Simulation summary

Q: What does HSE06 give for a neutral vacant silver site in AgCd₂GaSe₄ (space group Cm) (32-atom simulation cell, with respect to the elemental phases) (remark: doubtful: it includes the strain energy of another functional's geometry)?
A: The defect formation energy is 1.4 eV.

Task: estimate the PBEsol result for a neutral S vacancy (next to 2 In and 2 Sc) in ScIn2S4 (space group Imma) (28-atom cell, from the pure elements).
Answer: defect formation energy 1.9 eV

Q: What does PBEsol give for neutral hydrogen at an interstitial site in SnGe₇Si₄ (space group Pm) (24-atom simulation cell, with respect to the elemental phases) (remark: doubtful)?
A: The defect formation energy is 1.2 eV.

Task: estimate the LDA result for a neutral As vacancy (site 1 of 3) in GaAl5PAs5 (space group R3) (24-atom cell, from the pure elements) (remark: doubtful).
Answer: defect formation energy 3.9 eV

Task: estimate the HSE06 result for a neutral vacant arsenic site (site 3 of 3) in Ca₂Cu₃NiAs₄ (space group P-4m2) (30-atom simulation cell, with respect to the elemental phases) (remark: doubtful: it includes the strain energy of another functional's geometry).
Answer: defect formation energy 2.9 eV

Task: estimate the LDA result for a neutral Mg vacancy (site 2 of 2) in MgZnO2 (space group P-421m) (32-atom cell, from the pure elements) (remark: doubtful: it includes the strain energy of another functional's geometry).
Answer: defect formation energy 8.3 eV

Task: estimate the PBEsol result for a neutral vacant cadmium site (site 5 of 5) in MgCd₅Se₂Te₄ (space group P3m1) (36-atom simulation cell, with respect to the elemental phases).
Answer: defect formation energy 3.2 eV

Q: What does vdW-DF3-opt2 give for a neutral platinum antisite on the titanium site (13-fold site) in Ti₃Pt₄Si₄ (space group C2/m) (33-atom simulation cell, with respect to the elemental phases) (remark: doubtful: it includes the strain energy of another functional's geometry)?
A: The defect formation energy is 1.6 eV.

Task: estimate the r2SCAN result for a neutral H vacancy in Na3TeH (space group Pm-3m) (40-atom cell, from the pure elements).
Answer: defect formation energy 1.3 eV

Q: What does r2SCAN give for a neutral vacant cobalt site (site 1 of 4) in Ti₃NbCo₈ (space group Cm) (36-atom simulation cell, with respect to the elemental phases)?
A: The defect formation energy is 1.6 eV.

Task: estimate the PET-MAD-S 1.6 (machine-learned potential) result for a neutral vacant zirconium site (site 1 of 2) in Zr₃Pd₁₂In (space group P4/mmm) (32-atom simulation cell, with respect to the elemental phases).
Answer: defect formation energy 3.6 eV

Q: What does PBEsol+D3(BJ) give for a neutral phosphorus antisite on the gallium site in GaAl₃P₃As (space group Amm2) (32-atom simulation cell, with respect to the elemental phases) (remark: doubtful: it includes the strain energy of another functional's geometry)?
A: The defect formation energy is 2.4 eV.

Task: estimate the PET-OMat-S (machine-learned potential) result for a neutral Hf vacancy (6-fold site) in Hf10PtSb5 (space group C2) (32-atom cell, from the pure elements).
Answer: defect formation energy 1.3 eV

Task: estimate the optB88-vdW result for a neutral vacant tantalum site in TaGe₂ (space group P3₂12) (Ge-rich environment, 27 atoms per supercell) (remark: doubtful: it includes the strain energy of another functional's geometry).
Answer: defect formation energy 1.4 eV

Task: estimate the SevenNet-0 (machine-learned potential) result for a neutral vacant hafnium site in HfZrAuAg (space group P4mm) (32-atom simulation cell, with respect to the elemental phases).
Answer: defect formation energy 2.4 eV

Task: estimate the r2SCAN result for a neutral tungsten antisite on the molybdenum site in WMoCuAl₅ (space group P4/mmm) (32-atom simulation cell, with respect to the elemental phases).
Answer: defect formation energy 0.6 eV

Task: estimate the PBEsol result for a neutral La vacancy in LaAg5 (space group F-43m) (24-atom cell, La-rich).
Answer: defect formation energy 3.4 eV

Q: What does PBEsol give for neutral carbon at an interstitial site in Ba₂PtCuSb₂ (space group P-6m2) (24-atom simulation cell, with respect to the elemental phases)?
A: The defect formation energy is 3.1 eV.

Task: estimate the PBEsol result for a neutral Se-on-Pd antisite (site 2 of 3) in Pd3AgSe6 (space group R3) (40-atom cell, from the pure elements) (remark: doubtful).
Answer: defect formation energy 1.6 eV

Q: What does MS-PBEl give for a neutral vacant tungsten site (next to 2 S and 4 Se) in Nb₂W₂S₃Se₅ (space group Pm) (24-atom simulation cell, with respect to the elemental phases) (remark: doubtful: it includes the strain energy of another functional's geometry)?
A: The defect formation energy is 3.8 eV.

Task: estimate the LDA result for a neutral Al interstitial in Y4AlCl5 (space group P-1) (30-atom cell, from the pure elements) (remark: doubtful: it includes the strain energy of another functional's geometry).
Answer: defect formation energy 0.8 eV

Q: What does PBEsol give for a neutral vacant gold site (site 2 of 3) in MnAu₇ (space group I4/mmm) (Au-rich environment, 32 atoms per supercell)?
A: The defect formation energy is 0.8 eV.

Q: What does HSE06 give for neutral hydrogen at an interstitial site in CaCu₆O₈ (space group Fm-3m) (30-atom simulation cell, with respect to the elemental phases) (remark: doubtful: it includes the strain energy of another functional's geometry)?
A: The defect formation energy is -1.1 eV.

Task: estimate the PBEsol result for a neutral Sn-on-Pb antisite (site 4 of 4) in Pb8Sn2S5Se5 (space group P-1) (40-atom cell, from the pure elements).
Answer: defect formation energy 0.2 eV